DFT results

1. amorphous In-Ga-Zn oxide (In:Ga:Zn = 5:1:6), H atom (of a hydroxyl; nearest O at 0.991 and 1.71 Å; its O has Zn at 1.94 Å (which has 4 O), Zn at 2.22 Å (5 O), In at 2.26 Å (6 O)) at interstitial H (charge +1; as a hydroxyl; nearest metals Zn at 2.2 Å, Zn at 2.3 Å, Zn at 2.4 Å, In at 2.8 Å and In at 2.9 Å): HSE06 on r2SCAN geometries (remark: such values missed their lab check, which had only other elements; a learned potential made the glass) C_Q(²H) 0.213 MHz, EFG asymmetry parameter η 0.06
2. gaseous TiCl3(NH3), name: amminetrichlorotitanium: B2GP-PLYP-D3(BJ)//ωB97X-D3(BJ) (remark: not checked against measurements) VIE 7.52 eV, adiabatic ionization potential 7.18 eV, vertical EA 0.78 eV, electron affinity (adiabatic) 1.39 eV, negative-ion vertical detachment energy 1.94 eV
3. otherwise H-covered Ge(001)-2×1, reaction Si2H6(g) → SiH3* + SiH3* (dissociative adsorption) at the two atoms of one dimer (bare Ge and bare Ge), 2.56 nm² cell: transition-state theory on HSE06-D3(BJ)//r2SCAN+rVV10 (remark: r2SCAN+rVV10 missed its lab check on barriers) log10 of the number of barrier crossings per second per free site from the gas at 1 Torr, 300 °C 3.4, log10 of the number of barrier crossings per second per free site from the gas at 1 Torr, 400 °C 3.1, log10 of the number of barrier crossings per second per free site from the gas at 1 Torr, 500 °C 3.0, base-10 logarithm of the rate constant (s⁻¹) at 300 °C, with the adsorbed state as the initial state 9.1, base-10 logarithm of the rate constant (s⁻¹) at 400 °C, with the adsorbed state as the initial state 9.5, base-10 logarithm of the rate constant (s⁻¹) at 500 °C, with the adsorbed state as the initial state 9.8
4. splitting of chemisorbed AlCl₃F into adsorbed AlCl₂F and a chlorine adatom on Al-terminated Al₃Ti(110): optB88-vdW//rev-vdW-DF2 (remark: this method puts whole depositions too far uphill) reaction energy at infinite separation of the adsorbed species -0.27 eV
5. aqueous C2F3O2⁻, singlet; ligand, in any protonation state: trifluoroacetate: B3LYP-D4/C-PCM with no outer waters zero-point energy (ZPE) 67.6 kJ mol⁻¹
6. In-P bond breaking by HCl(aq) in InP modeled as an In(OH)$_{2}$(H$_{2}$O)-PH$_{2}$ cluster, 3 extra explicit H2O, [preassociated etchant] = 1 M, via initial coordination of the entering group to the metal: r2SCAN-D4/SMD//B3LYP-D4 (remark: this method missed its lab check; includes the metal's uptake of water; the metal may hold too few waters) G$_{rel}$ of the product complex (25 °C, reference: infinitely separated reactants) -38.8 kJ mol⁻¹
7. aqueous conversion of [MoO3(C2H3O2)(C2H4O2)]⁻ (distorted octahedral, singlet, ligand bound by 3 carboxyl O, protonated at carboxyl O) to [MoO2(C2H3O2)2(OH)]⁻ (octahedral, singlet, ligand bound by 3 carboxyl O), balanced by liquid water; ligand, in any protonation state: acetate: PBE0-D3(BJ)/SMD//B3LYP-D4 with no outer waters (remark: not checked against measurements) ΔG° at 25 °C -0.5 kJ mol⁻¹
8. hcp-Ru(11$\bar{2}$0) with post-deposition-annealed F, 7.5 atoms/nm² placed at random, averaged over 2 independent structures, in-plane cell area 80 Å²: LAK + Boltzmann transport (remark: the same calculation in r2SCAN missed its lab check) diffuse scattering fraction 1 - p (0 for specular scattering) 0.768, ⟨Δρ·d⟩ per surface, average over current directions, thick film 5.90 μΩ cm nm, dρ/d(1/t) per surface in the thick-film limit, J ∥ [0001] 3.18 μΩ cm nm, dρ/d(1/t) per surface in the thick-film limit, J ∥ [1$\bar{1}$00] 8.62 μΩ cm nm
9. gas-phase reaction GaPh3 → GaPh2 + Ph: a collision-limit estimate on r2SCAN-D4//PBE0-D3(BJ) (remark: not checked against measurements) upper limit of log10 k∞ (k∞ in s⁻¹) at 200 °C -16.9, upper limit of log10 k∞ (k∞ in s⁻¹) at 300 °C -10.3, upper limit of log10 k∞ (k∞ in s⁻¹) at 400 °C -5.7
10. free pair of neutral fluorine and potassium atoms, energies in the center-of-mass system, classical scattering by the repulsive branch of the lowest state identified: scalar-relativistic PBE0 (remark: not checked against measurements) momentum-transport cross section for collisions at 100 eV 2.22 Å², momentum-transport cross section for collisions at 300 eV 1.28 Å², momentum-transport cross section for collisions at 1000 eV 0.594 Å², momentum-transport cross section for collisions at 3000 eV 0.236 Å²
11. unimolecular decomposition Ge(O)H⁻ → O + GeH⁻ in vacuum: ωB97M-V//ωB97X-D3(BJ) (remark: not checked against measurements) fragmentation energy at 0 K 5.56 eV
12. fluorinated monoclinic HfO2(-111), with 18.3 F per nm², reaction Hf(HCOO)2* + F* + HCOOH(g) → Hf(HCOO)3* + HF(g) at a top Hf atom (originally bonded to already come out onto the surface, 6.3 Å from its site, and has 6 F), in a rebuilt form of the surface, 1.31 nm² cell: RPBE//r2SCAN+rVV10 (remark: not checked against measurements; the surface has many rebuilt forms, and lower ones may exist; the surface is metastable, as it has a lower form) reaction energy of the ligand's uptake 0.78 eV
13. gas-phase dissociative ionization e⁻ + NEtMe → CH3CH2NCH2⁺ + H + 2 e⁻, parent molecule: ethylmethylaminyl radical: ωB97M-V//ωB97X-D3(BJ) (remark: not checked against measurements) thermochemical threshold E$_{th}$(0 K) 10.31 eV
14. Al-terminated Al$_{3}$Ta(110) with an adlayer of (CH$_{3}$)$_{3}$CN, slab area 1.86 × 10⁻¹⁴ cm² per cell: r2SCAN+rVV10//rev-vdW-DF2 (remark: not checked against measurements; lies above a mixture of thinner and denser layers in rev-vdW-DF2) adlayer energy of formation normalized per adsorbate, 3.8 adsorbates per nm², reference gases CH$_{4}$, NH$_{3}$ and H$_{2}$ 2.47 eV
15. Ni2B (I4/mcm), r2SCAN structure: HSE06 average Fermi velocity 5.87 ×10⁵ m/s
16. SiH$_{2}$Br$_{2}$ adsorbate on W(110): rev-vdW-DF2 (remark: some starts fell apart, so it may be short-lived) shortest adsorbate-to-substrate Br–W bond distance 3.02 Å, shortest adsorbate-to-substrate Si–W bond distance 2.48 Å, shortest adsorbate-to-substrate H–W bond distance 1.84 Å, Br–Si bond length in the adsorbate 2.34 Å, Si–H bond length in the adsorbate 1.72 Å
17. free pair of neutral carbon and tantalum atoms, ΔE = E$_{pair}$ − ΣE_atom, lowest electronic state identified: scalar-relativistic r2SCAN (remark: not checked against measurements; lacks spin-orbit coupling, which matters here) pair potential V(r) at r = 0.8 Å 120.3 eV, pair potential V(r) at r = 0.9 Å 69.02 eV, pair potential V(r) at r = 1 Å 38.88 eV, pair potential V(r) at r = 1.1 Å 20.74 eV, pair potential V(r) at r = 1.2 Å 9.599 eV, pair potential V(r) at r = 1.3 Å 2.761 eV
18. hydroxylated rutile SnO$_{2}$(110) with terminal OH at 4.7 nm⁻² and bridging OH at 4.7 nm⁻², reaction O-Sn(NMe2)3* + H2O → O-Sn(NMe2)2(OH)* + HNMe2 (co-reactant's ligand exchange; following O-H* + Sn(NMe2)4 → O-Sn(NMe2)3* + HNMe2; the grafted Sn is bonded to one O and one OH of the surface), slab model with a 1.29 nm² lateral cell: r2SCAN+rVV10 (remark: this method missed its lab check on barriers; a barrierless path may exist; a lower path may exist; sensitive to the slab's thickness) E$_{a}$ (relative to the adsorbed state) 0.88 eV, E$_{TS}$ − E(separated reactants) 0.06 eV, reverse reaction barrier relative to the adsorbed product state 0.50 eV
19. reaction Al(C2H5)2(acac)* → Al(C2H5)(acac)* + C2H5* on Al-terminated RuAl(100), acac: acetylacetonate: rev-vdW-DF2 Al-C separation at the saddle point for the dissociating bond 2.21 Å, magnitude of the TS imaginary frequency with the slab atoms held fixed 33 cm⁻¹, transition-state net Bader charge of the adsorbate -1.95 e, ΔE$_{ZPE}$‡ for the forward reaction 0.01 eV
20. amorphous GaZnO_x (Ga/Zn = 1/1), Ga atom (bonded to 4 O; to 5 O without the defect; 2.45 Å from the defect) at an O vacancy holding one H (charge +1; as H on metal; the missing O was bonded to 2 Ga and 2 Zn; nearest metals Zn at 1.8 Å, Zn at 2.0 Å, Ga at 2.5 Å, Zn at 3.0 Å and Ga at 3.0 Å): r²SCAN (remark: such values missed their lab check; a learned potential made the glass) nuclear quadrupole coupling constant C_Q of ⁷¹Ga -16.8 MHz, EFG asymmetry parameter η 0.82
21. In (I4/mmm, #139), body-centred tetragonal structure, in tension along [110], other stresses relaxed: PBEsol (remark: the same calculation in r2SCAN missed its lab check; in r2SCAN the structure is unstable, or nearly so, even before it's strained; so low a stress is rough, and there may be a later peak; the functionals may not fail in the same way; earlier instabilities weren't tested) ideal tensile strength (ITS, first local maximum in true stress) 0.11 GPa
22. (100) face of bare copper, ordered monolayer of the thiol C12H23F3S (R-SH → RS* + ½ H2, R = 12,12,12-trifluorododecyl), 3.16 × 10¹⁴ molecules/cm², 1 per cell: r2SCAN+rVV10 on rev-vdW-DF2 geometries (remark: not checked against measurements; without the metal adatoms that real thiolates bind) monolayer formation energy per molecule from the uncoated substrate and the vapor (negative values favorable) -2.74 eV
23. sinoite (N$_{2}$OSi$_{2}$), F$_{\mathrm{O}}$–O$_{\mathrm{N}}$ center, lowest-energy structure taken separately for each charge: r²SCAN (remark: the pair may not be bound; not checked against measurements) relaxation volume in charge state +2 with the Fermi level at the valence band maximum -6.2 Å3, relaxation volume for q = +2, E$_{F}$ at the CBM 15.1 Å3, dE_f/dε_∥ ((001) biaxial strain, tension positive, charge state +2, E$_{F}$ = E$_{VBM}$) 105 meV/%, formation energy change per unit tensile strain under [100] uniaxial stress, q = +2, E$_{F}$ at the valence band maximum 77 meV/%
24. amorphous Al$_{2}$O$_{3}$ film surface with an areal OH density of 7.2/nm², reaction [C11H19O2]* + Mo(CO)6 → [C11H19O2]Mo(CO)5* + CO at a full inhibitor layer of 2,2,6,6-tetramethyl-3,5-heptanedione (enol) (bound by Hthd + OH* → C11H19O2* + H2O; 1.8 per nm²), 1.11 nm² of surface per supercell: r2SCAN+rVV10 (remark: not checked against measurements; one patch of a glass that a learned potential made; the slab has a lower form) energy of the transition state with respect to the separated reactants 1.53 eV, activation energy E$_{a}$ referenced to the adsorbed state 1.93 eV, reaction energy from the separated reactants to the adsorbed products 0.95 eV, energy of the separated products relative to the separated reactants 1.13 eV
25. reactant complex of the gas-phase ligand exchange RhCp(CO)2 + AlCl3 → RhCl(CO)2 + AlCpCl2, singlet state: r2SCAN-D4//ωB97X-D3(BJ) (remark: not checked against measurements) 298 K enthalpy referenced to the isolated reactants -102.0 kJ mol⁻¹
26. Mo (Im$\bar{3}$m, #229), randomly located carbon interstitial defects (C_i), concentration of 6.0 per 100 host sites: PBEsol d$_{min}$(C–C) 2.90 Å, d$_{min}$(C–Mo) 1.87 Å, d$_{min}$(Mo–Mo) 2.45 Å
27. third transition state in the aqueous cleavage of the Si-N bond of SiF3-N(SiH3)2 (a cluster model of silicon nitride) by HF with H3O⁺, 3 further explicit waters, etchant at 1 mol/L, its parts already together, associative path; at this point: Si-N breaks: ωB97M-V/SMD//B3LYP-D4 Wiberg bond index of the Si–N bond to the leaving group 0.12, IAO-derived charge of the silicon center 2.14 e, IAO charge on the leaving N -1.17 e
28. one Au atom on substrate-free monolayer 1H-MoTe$_{2}$ with an isolated O_Te point defect in the top Te sublayer: rev-vdW-DF2 on r2SCAN+rVV10 geometries (remark: not checked against measurements) penetration barrier from above, relative to the landing site 1.65 eV, crossing barrier from the lower face to the upper face, with the landed adatom as initial state 1.72 eV
29. bare W(110) versus amorphous Si3N4 with 4.3 NH2 and 4.3 NH per nm², initial uptake of tetrakis(dimethylamido)hafnium after the inhibitor aniline (100 Pa; a full layer wherever it stays), precursor at 10 Pa: transition-state theory on optB88-vdW//r2SCAN+rVV10 (no better than guessing on published processes) (remark: r2SCAN+rVV10 missed its lab check on sticking probabilities; first steps on ideal surfaces, not a film's selectivity; one patch of a glass that a learned potential made; the slab has a lower form; this approach missed its lab check on selectivity; uptake on W(110) is rough) log10 of the relative uptake rate on W(110) versus Si$_{3}$N$_{4}$ at 150 °C -3.8, log10 of the relative uptake rate on W(110) versus Si$_{3}$N$_{4}$ at 250 °C -3.5, log10 of the relative uptake rate on W(110) versus Si$_{3}$N$_{4}$ at 350 °C -2.9
30. silicon-rich a-SiN:H ([H] = 13 at.%, cell composition Si$_{52}$N$_{56}$H$_{16}$), reaction Si-Si + HF → Si-F + H-Si of one molecule with one Si-Si bond, at one 2.34 Å bond picked as typical, with the attacked Si bonded to 3 N and 1 Si, and the leaving Si to 3 N and 1 Si at angles of 94°, 101° and 129° to the bond, in the product: r2SCAN+rVV10 (remark: the glass is a bond-switching model; other bonds change too) Bader charge on Si at the site of attack 3.09 e, q$_{Bader}$(leaving Si) 3.02 e, Bader charge of the molecule-derived F -0.92 e, AIM charge on the hydrogen atom being transferred -0.73 e
31. monoclinic (P21/c) ZrO2 with Ca on 6.25% of the cation sites and W on 6.25% of the cation sites, stress-free, one quasi-random Zr28Ca2W2O64 cell: HSE06 (remark: not checked against measurements) tr(ε$_{∞}$)/3 4.54
32. 3C-CSi (F$\bar{4}$3m, #216), Al$_{\mathrm{C}}$ center, defect charge +1, spin moment 2 μ$_{B}$, phonon-electron scattering not included: HSE06 (partly with r2SCAN force constants) + T-matrix and Boltzmann transport (remark: the same calculation in r2SCAN missed its lab check on dopants that give free carriers; the defect's scattering is probably a little low; leaves out scattering by the defect's spin or reorientation; may not be converged in the phonon mesh; rough, as its electronic state depends on the k-points) defect concentration giving Δκ$_{L}$/κ$_{L}$,0 = −10% at 300 K 1.5e+18 cm⁻³, defect concentration giving Δκ$_{L}$/κ$_{L}$,0 = −50% at 300 K 3.6e+19 cm⁻³